LAK run on TaTiRu2 (P4/mmm) finished: DOS within ~0.2 eV of EF = 0.830 states/eV per atom, mean magnitude of the group velocity on the Fermi surface = 3.437 10⁵ m/s
DFT-LDA run on Ni2Ag2In5Bi (P3m1) finished: DOS within ~0.2 eV of EF = 0.479 states/eV per atom
r2SCAN meta-GGA run on Ta3NbC5 (Cm) finished: DOS within ~0.2 eV of EF = 0.350 states/eV per atom
r2SCAN meta-GGA run on Zr4ZnSnC2 (P-6m2) finished: DOS within ~0.2 eV of EF = 0.533 states/eV per atom
DFT (PBEsol) run on TaCu8 (I4/mmm) finished: DOS within ~0.2 eV of EF = 0.585 states/eV per atom
rMS-RPBEl run on Fe3CoMnNi (P4mm) finished: DOS within ~0.2 eV of EF = 0.983 states/eV per atom, spin polarization P close to the Fermi level = -37.54 %, highest spin magnetic moment among all atomic sites = 2.898 μB
DFT-LDA run on Cu3Mg (Pm-3m), keeping the Cu3Ag lattice finished: DOS within ~0.2 eV of EF = 0.292 states/eV per atom, G_VRH = 48.96 GPa, Young's modulus E in the Hill approximation = 130.2 GPa, elastic stiffness c11 = 154.6 GPa, elastic stiffness c12 = 113.8 GPa, elastic stiffness c44 = 86.73 GPa
r2SCAN meta-GGA run on Sc4LiAg3 (P4/mmm) finished: DOS within ~0.2 eV of EF = 0.783 states/eV per atom, G_VRH = 30.34 GPa, Young's modulus E in the Hill approximation = 78.93 GPa, elastic stiffness c11 = 98.11 GPa, elastic stiffness c12 = 57.52 GPa, elastic stiffness c13 = 50.53 GPa
r2SCAN-L run on Cu4Zn3 (I4/mmm) finished: DOS within ~0.2 eV of EF = 0.277 states/eV per atom
DFT (PBEsol) run on AgAu4AlSn2 (Pmm2), on the lattice of AgAu4InSn2 finished: DOS within ~0.2 eV of EF = 0.307 states/eV per atom
r2SCAN meta-GGA run on BaMgAu (P-62m), uniaxial strain ∥ [11-20]: -1.5% (remark: doubtful: the cells may differ in a second way, such as a distortion that only some of them made, so their differences needn't come from the stated change) finished: DOS within ~0.2 eV of EF = 0.690 states/eV per atom
HISS+SOC run on LaNiAs2 (P4/nmm), -1% biaxial strain parallel to (001) finished: DOS within ~0.2 eV of EF = 0.376 states/eV per atom, E(ε) − E(0) = 2.346 meV/atom, half-trace of the in-plane stress tensor (compression negative) = -1.762 GPa
optB88-vdW run on Ti5Pb3 (Cmmm) finished: DOS within ~0.2 eV of EF = 1.155 states/eV per atom
DFT-LDA run on Zr2FeSi2 (C2/m), uniaxial strain ∥ [001]: -0.5% finished: DOS within ~0.2 eV of EF = 0.559 states/eV per atom
HSE06 hybrid DFT run on TiAu2Ag6 (P-1), keeping the MnAu2Ag6 lattice finished: DOS within ~0.2 eV of EF = 0.364 states/eV per atom
HSE06 hybrid DFT run on Ni5GaSe2 (I4/mmm) finished: DOS within ~0.2 eV of EF = 0.297 states/eV per atom